{"compound": "Co₂Pt", "space_group": "Cmcm, no. 63", "system": "spin-parallel state", "method": "mBEEF", "highest spin magnetic moment among all atomic sites [μ_B]": 2.008}
{"compound": "InSnBi", "space_group": "Pnma, no. 62", "system": "+1.5% biaxial strain parallel to (010), zero out-of-plane strain", "method": "DFT-PBEsol", "mean density of states in a window of roughly ±0.4 eV centred on EF [states/eV per atom]": 0.502}